DFT results

Formula; System; Method; Remark; Result
Cr-substituted polar orthorhombic HfO2 with Cr on 18.8% of cation sites and 4.69% of the O sites vacant to compensate it; mechanically free, single Hf26Cr6O61 SQS, monodomain, long axis as 1, polarization as 3, sign of P taken from the fluorite reference; LDA; "not checked against measurements; uncertain, as one strain is very soft"; "piezoelectric constant d33 -4.5 pm/V; piezoelectric constant d31 0.1 pm/V; piezoelectric constant d32 -2.2 pm/V; piezoelectric constant d15 -8.8 pm/V; piezoelectric constant d24 4.7 pm/V"
polar orthorhombic ZrO2 with Sn substituting for 6.25% of the cations; mechanically free, single Zr30Sn2O64 SQS, monodomain, long axis as 1, polarization as 3, sign of P taken from the fluorite reference; PBEsol; not checked against measurements; "piezoelectric constant d33 -3.1 pm/V; piezoelectric constant d31 -4.7 pm/V; piezoelectric constant d32 -2.8 pm/V; piezoelectric constant d15 -4.4 pm/V; piezoelectric constant d24 8.3 pm/V; piezoelectric constant d33,f of a clamped film (along c) -5.30 pm/V"
Cd-substituted polar orthorhombic HfO2 with Cd on 3.12% of cation sites and 1.56% of the O sites vacant to compensate it; mechanically free, single Hf31CdO63 SQS, monodomain, long axis as 1, polarization as 3, sign of P taken from the fluorite reference; LDA; not checked against measurements; "piezoelectric constant d33 -2.3 pm/V; piezoelectric constant d31 -1.0 pm/V; piezoelectric constant d32 -2.2 pm/V; piezoelectric constant d15 -1.2 pm/V; piezoelectric constant d24 7.4 pm/V; piezoelectric constant d33,f of a clamped film (along c) -3.38 pm/V"
wurtzite AlN alloyed with B and Gd at 16.7% and 16.7% of the cation sites, respectively; 0 GPa, Al32B8Gd8N48 quasirandom supercell, single configuration, one polar domain; LDA; the same calculation in r2SCAN+rVV10 missed its lab check; "piezoelectric constant d33 10.4 pm/V; piezoelectric constant d31 -4.8 pm/V; piezoelectric constant d15 -4.6 pm/V; piezoelectric constant d33,f of a clamped film (along c) 6.54 pm/V"
Al-doped polar orthorhombic (Pca2_1) HfO2 with Al on 6.25% of cation sites, compensating vacancies on 1.56% and uncompensated vacancies on 3.12% of the O sites; mechanically free, single Hf30Al2O61 SQS, monodomain, long axis as 1, polarization as 3, sign of P taken from the fluorite reference; PBEsol; not checked against measurements; "piezoelectric constant d33 -1.9 pm/V; piezoelectric constant d31 -1.8 pm/V; piezoelectric constant d32 -1.5 pm/V; piezoelectric constant d15 -2.1 pm/V; piezoelectric constant d24 11.0 pm/V; piezoelectric constant d33,f of a clamped film (along c) -3.04 pm/V"
La-doped wurtzite AlN with La on 25% of cation sites; 0 GPa, Al36La12N48 quasirandom supercell, single configuration, one polar domain; r²SCAN+rVV10; this method missed its lab check; "piezoelectric constant d33 6.7 pm/V; piezoelectric constant d31 -3.7 pm/V; piezoelectric constant d15 -9.2 pm/V; piezoelectric constant d33,f of a clamped film (along c) 4.01 pm/V"
wurtzite GaN with Ca on 8.33% of the cation sites and Ti on 8.33% of the cation sites; stress-free, one quasi-random Ga40Ca4Ti4N48 cell, single domain; r²SCAN+rVV10; this method missed its lab check; "piezoelectric constant d33 5.2 pm/V; piezoelectric constant d31 -2.1 pm/V; piezoelectric constant d15 -3.8 pm/V; piezoelectric constant d33,f of a clamped film (along c) 3.72 pm/V"
wurtzite AlN alloyed with Ga and Lu at 8.33% and 8.33% of the cation sites, respectively; 0 GPa, Al40Ga4Lu4N48 quasirandom supercell, single configuration, one polar domain; r2SCAN; the same calculation in r2SCAN+rVV10 missed its lab check; "piezoelectric constant d33 6.1 pm/V; piezoelectric constant d31 -2.5 pm/V; piezoelectric constant d15 -2.9 pm/V; piezoelectric constant d33,f of a clamped film (along c) 4.42 pm/V"